Calculated properties

compound & system & method & remark & quadrupole coupling C_Q of ⁶⁷Zn [MHz] \\
\hline
a-InGaZnO$_{4}$ at a low density of 5.24 g/cm³ & Zn atom (bonded to 4 O at 1.95 to 2.05 Å), defect-free, quenched sample 6 & LAK on r2SCAN geometries & such values missed their lab check; a learned potential made the glass; the sign means little, as η is near 1 & 20.5 \\